Computed values

harmonic transition-state theory on optB88-vdW//rev-vdW-DF2 run on dissociation of adsorbed H₂ into 2 H adatoms on Mo(321) with SiCl preadsorbed at 5.4 nm⁻², slab area 1.11 × 10⁻¹⁴ cm² per cell (remark: the same calculation in rev-vdW-DF2 missed its lab check on clean surfaces' barriers; an adsorbed state may be short-lived; it may split as it lands; the layer is metastable) finished: log10 of the forward rate constant in s⁻¹ (200 °C) = 11.8, log10 of the forward rate constant in s⁻¹ (300 °C) = 12.0, log10 of the forward rate constant in s⁻¹ (400 °C) = 12.1
harmonic transition-state theory on RPBE//rev-vdW-DF2 run on bond scission of adsorbed CH₃CCH that gives CH₃CC* and H* on rhodium (111) finished: log10 of the forward rate constant in s⁻¹ (200 °C) = 3.8, log10 of the forward rate constant in s⁻¹ (300 °C) = 5.6, log10 of the forward rate constant in s⁻¹ (400 °C) = 6.8, log10 of the backward rate constant in s⁻¹ (300 °C, per site at unit coverages) = 7.4, log10 of the reaction probability per collision from the gas (300 °C) = 0.0
harmonic transition-state theory on rev-vdW-DF2 run on surface reaction CH₂C(C)CO_ads → CH₂CC_ads + CO_ads over Ru(101̄5) (remark: this method missed its lab check on barriers) finished: log10 of the forward rate constant in s⁻¹ (200 °C) = 12.5, log10 of the forward rate constant in s⁻¹ (300 °C) = 12.8, log10 of the forward rate constant in s⁻¹ (400 °C) = 13.0, log10 of the backward rate constant in s⁻¹ (300 °C, per site at unit coverages) = 3.4
harmonic transition-state theory on rev-vdW-DF2 run on surface reaction CH₃C(O)₂CHC(CH₃)O_ads → CH₃C(CH)O_ads + CH₃C(O)O_ads over Ir(211) (remark: this method missed its lab check on barriers) finished: log10 of the forward rate constant in s⁻¹ (200 °C) = 10.4, log10 of the forward rate constant in s⁻¹ (300 °C) = 10.9, log10 of the forward rate constant in s⁻¹ (400 °C) = 11.3, log10 of the backward rate constant in s⁻¹ (300 °C, per site at unit coverages) = -6.2
harmonic transition-state theory on rev-vdW-DF2 run on the reaction SiI3CH3* → CH3* + SiI3* on Si-terminated C49-TiSi2(021) (axes a < c < b) (remark: this method missed its lab check on barriers; a lower path, on which other bonds change too, may exist; only an estimate, as no saddle converged) finished: log10 of the forward rate constant in s⁻¹ (200 °C) = 7.3, log10 of the forward rate constant in s⁻¹ (300 °C) = 8.4, log10 of the forward rate constant in s⁻¹ (400 °C) = 9.1, log10 of the reaction probability per collision from the gas (300 °C) = -4.2
harmonic transition-state theory on rev-vdW-DF2 run on cleavage of chlorine from surface-bound SiCl₃CH₃, with SiCl₂CH₃ and Cl both staying adsorbed, on tetragonal MoSi₂(112) terminated by silicon (remark: this method missed its lab check on barriers) finished: log10 of the forward rate constant in s⁻¹ (200 °C) = 4.3, log10 of the forward rate constant in s⁻¹ (300 °C) = 5.7, log10 of the forward rate constant in s⁻¹ (400 °C) = 6.6, log10 of the backward rate constant in s⁻¹ (300 °C, per site at unit coverages) = -5.3, log10 of the reaction probability per collision from the gas (300 °C) = -7.0
harmonic transition-state theory on optB88-vdW//rev-vdW-DF2 run on H transfer from adsorbed H₂O to the Ni/Si-terminated NiSi(010) surface (unit cell with b < a < c) to give OH* and H* (remark: the same calculation in rev-vdW-DF2 missed its lab check on barriers) finished: log10 of the forward rate constant in s⁻¹ (200 °C) = 12.5, log10 of the forward rate constant in s⁻¹ (300 °C) = 12.5, log10 of the forward rate constant in s⁻¹ (400 °C) = 12.6, log10 of the backward rate constant in s⁻¹ (300 °C, per site at unit coverages) = 1.9, log10 of the reaction probability per collision from the gas (300 °C) = 0.0
harmonic transition-state theory on r2SCAN+rVV10//rev-vdW-DF2 run on the reaction CH3CH(CH3)NCHCHNC(CH2)CH3* → CH3CH(CH3)NCHCHNC(CH)CH3* + H* on Al/Co-terminated CoAl(110) (remark: the same calculation in rev-vdW-DF2 missed its lab check on barriers; the program warned about an electronic state; the slab's lower magnetic state isn't used) finished: log10 of the forward rate constant in s⁻¹ (200 °C) = 11.6, log10 of the forward rate constant in s⁻¹ (300 °C) = 11.9, log10 of the forward rate constant in s⁻¹ (400 °C) = 12.1, log10 of the backward rate constant in s⁻¹ (300 °C, per site at unit coverages) = 8.0, log10 of the reaction probability per collision from the gas (300 °C) = 0.0
harmonic transition-state theory on rev-vdW-DF2 run on reaction TaF* → Ta* + F* on N-terminated ε-TaN(10-11) (remark: this method missed its lab check on barriers) finished: log10 of the forward rate constant in s⁻¹ (200 °C) = -1.8, log10 of the forward rate constant in s⁻¹ (300 °C) = 0.7, log10 of the forward rate constant in s⁻¹ (400 °C) = 2.4, log10 of the backward rate constant in s⁻¹ (300 °C, per site at unit coverages) = 6.6
harmonic transition-state theory on optB88-vdW//rev-vdW-DF2 run on W(CH₃)₂* + H* → W(CH₃)* + CH₄* on Si-terminated tetragonal WSi₂(112) (remark: the same calculation in rev-vdW-DF2 missed its lab check on barriers; a much lower path may exist) finished: log10 of the forward rate constant in s⁻¹ (200 °C, per site at unit coverages) = 0.4, log10 of the forward rate constant in s⁻¹ (300 °C, per site at unit coverages) = 2.8, log10 of the forward rate constant in s⁻¹ (400 °C, per site at unit coverages) = 4.5, log10 of the backward rate constant in s⁻¹ (300 °C, per site at unit coverages) = 0.8